## Al2AsSb [P3m1]
GW (G0W0 from PBE) results
theoretical band gap: 0.8 eV

## LiZnPSe4 [I-4, #82], on the lattice of LiZnPS4
BLYP results
theoretical band gap: 1.3 eV

## Pb3Zn2S3Se2 [R3m, #160], on the lattice of Cd3Zn2S3Se2
GGA-PBEsol results
remark: doubtful: a control may not isolate what it is meant to, or may not be quite as described
theoretical band gap: 0.4 eV

## platinum silicide (PtSi) [F-43m, #216], at 12 GPa
GGA-PBE results
theoretical band gap: 0.0 eV
experimental value: PtSi (phase not stated) at ambient pressure: band gap = 0 eV (metallic, no gap)

## ordered Ge0.125Si0.875 [C2/m, #12], +1.5% biaxial strain in the (010) plane
HSE06@PBE results
theoretical band gap: 1.0 eV

## Sb2S3, sheet, +4.8% uniaxial strain along a shortest lattice vector, other dimensions held
HSE06@PBE results
theoretical band gap: 0.8 eV

## SiZrO4 [P-4m2, #115]
GGA-PBE results
theoretical band gap: 2.1 eV
experimental value: SiZrO4 (phase not stated): band gap = 6.5 eV

## beta-germanium nitride, started as P63
HSE06@PBE results
theoretical band gap: 3.6 eV

## antiperovskite Sr3SnO [Pm-3m, #221]
rSCAN results
theoretical band gap: 0.0 eV

## Hf2Si3C5 [R3m, #160]
LDA results
theoretical band gap: 0.7 eV

## BaCaSn2O6 [Fm-3m, #225]
HSE06@PBE results
theoretical band gap: 2.5 eV

## zinc blende Si0.5Ge0.5 [F-43m, #216]
GW (G0W0 from PBE) results
theoretical band gap: 1.0 eV
experimental value: Si0.5Ge0.5 (alloy, amorphous): optical gap = 1.43 eV (film, hydrogenated a-Si,Ge:H, about 50 at.% Ge, magnetron sputtered, Tauc plot)

## Al6PAs3Sb2 [P3m1], +1.6% biaxial strain in the (10-10) plane, other dimensions held
HSE06@PBE results
theoretical band gap: 0.8 eV

## CaGa2P2 [P6_3/mmc, #194], +1.6% biaxial strain in the (0001) plane
GGA-PBE results
remark: doubtful: the gap is so narrow that the bands may be crossed or inverted
theoretical band gap: 0.1 eV

## YLuO3 [P3m1, #156], +3% biaxial strain in the (0001) plane, other dimensions held
HSE06@PBE results
theoretical band gap: 5.4 eV

## ScAl5N6 [P3m1], on the lattice of GaAl5N6
LDA results
theoretical band gap: 3.0 eV